Compound & Symmetry & Case & Method & Remark & Result \\
\hline
Rh-Zn-In compound Rh$_2$ZnIn$_5$ & P4$_2$/m, tetragonal & neutral vacancy on the Rh sublattice, 32-atom cell, from the pure elements & hybrid DFT (HSE06) & doubtful: it includes the strain energy of another functional's geometry & formation energy 2.34 eV \\
magnesium nickel silicide MgNiSi & P4/nmm, tetragonal & (1 0 0) face, 3.8 Å film & MVS & - & N(E) within ~0.2 eV of E$_F$ 0.579 states/eV per atom \\
Y$_2$PTe & R$\bar{3}$m, rhombohedral & neutral interstitial Y, 28-atom cell & DFT (r2SCAN) & - & maximum displacement of a host atom from its unrelaxed position 0.360 angstrom \\
ordered MgZn$_{1.5}$Cd$_{0.5}$Hf & Fmmm, orthorhombic & - & BLYP & doubtful: it includes the strain energy of another functional's geometry & MgHfZn$_2$–MgHfCd$_2$ mixing energy (P4/mmm endmembers as reference) 23.40 meV per atom \\
hafnium palladium silicide HfPdSi & P$\bar{6}$2m, hexagonal & (10$\bar{1}$0) face, 18.9 Å film & hybrid DFT (HSE06) & - & theoretical energy band gap 0.00 eV \\
Ga$_3$NP$_2$ (0 1 0) surface & Imm2, orthorhombic & 10.9 Å film & mBEEF & - & E$_{vac}$ − E$_{CBM}$ 4.89 eV \\
Y$_2$CN$_2$O$_2$ & P6$_3$/mmc, hexagonal & Al at the C position, 1 in 6 & DFT (PBEsol) & doubtful & energy of substitution 3.65 eV \\
gallium niobium oxide GaNbO$_4$ & I$\bar{4}$, tetragonal & Hf at the Nb position, 1 in 4 & DFT (r2SCAN) & - & net spin magnetic moment per cell 1 Bohr magnetons; max. atomic spin moment m$_s$ 0.190 Bohr magnetons \\
ordered CaGa$_{0.5}$Al$_{0.5}$ & Cmcm, orthorhombic & Pb at the Ga position, 1 in 8 & DFT (r2SCAN) & - & N(E) within ~0.4 eV of E$_F$ 0.560 states/eV per atom \\
strontium copper oxide Sr$_2$CuO$_3$ & Immm, orthorhombic & - & PBEsol+DMFT & - & largest screened d-shell local moment in the paramagnetic phase 0.140 Bohr magnetons; max. d-shell μ$_{inst}$ 0.761 Bohr magnetons \\
Sc-Ti-Zn compound ScTi$_2$Zn$_6$ & P6/mmm, hexagonal & (10$\bar{1}$0) face, 12.7 Å film & DFT (PBEsol) & - & work function 4.62 eV \\
lead indium oxide PbIn$_2$O$_4$ & C2/m, monoclinic & - & MACE-MPA-0 (machine-learned potential) & - & atomic volume 16.7 A^3/atom \\
iron fluoride FeF$_2$ & - & (001) slab, about 10 Å thick & hybrid DFT (HSE06) & not the ground state; doubtful: the result may owe much to the strain of another method's geometry & VBM depth below vacuum 6.05 eV \\
lithium indium telluride LiInTe$_2$ & Pnnm, orthorhombic & - & DFT (r2SCAN) & - & atomic volume 27.7 A^3/atom \\
Ta-Mo compound Ta$_5$Mo & P4/mmm, tetragonal & (1 1 0) face, 4.6 Å film & DFT (PBEsol) & - & theoretical energy band gap 0.00 eV \\
Ti-Mn-In compound Ti$_3$Mn$_5$In & Imm2, orthorhombic & - & MACE-MPA-0 (machine-learned potential) & - & Hill shear modulus 51.34 GPa; Hill-averaged Young's modulus 131.1 GPa; maximum zone-centre phonon frequency ω$_{max}$ of the modelled cell 197.2 cm-1; Poisson's ratio (Hill) 0.277; isotropic aggregate V$_P$ 4.814 km s⁻¹; S-wave velocity of the polycrystalline material 2.674 km s⁻¹ \\